| Formula | Case | Functional | Remark | ΔE_bulk of the parent phase relative to the m-phase (P21/c) [meV per cation] |
|---|---|---|---|---|
| unsupported 5-cation-layer HfO2 (011) slab cleaved from the centrosymmetric orthorhombic Pbcn phase | orientation given in the axes of a 4.9 × 5.7 × 5.2 Å cell, both faces clean | r2SCAN+rVV10 | not checked against measurements | 120.4 |
| freestanding (111)-oriented ZrO2 thin film 5 cation layers thick, cut from the ferroelectric orthorhombic Pca2_1 phase | bulk P along [001], NH3 surface density of 3 per 46 Å² on each of the two faces | LDA on r2SCAN+rVV10 geometries | not checked against measurements | 40.1 |
| unsupported 6-cation-layer Hf0.5Zr0.5O2 (001) slab cleaved from the tetragonal P42/nmc phase | indexed using lattice parameters 3.6, 3.6 and 5.2 Å, alternating planes of hafnium and zirconium, uptake of 3 H2O per 26 Å² cell on each face | r2SCAN+rVV10 | not checked against measurements | 94.5 |